Calculations on CoPdPt$_6$Si$_4$ (Pm) with GGA-PBEsol yield a density of 14.29 g/cm³, a mean distance to the nearest neighbour of 2.361 Å, a lattice constant a of 6.090 Å, a lattice constant b of 3.776 Å, a lattice constant c of 7.323 Å and a β of the conventional cell of 91.48 °.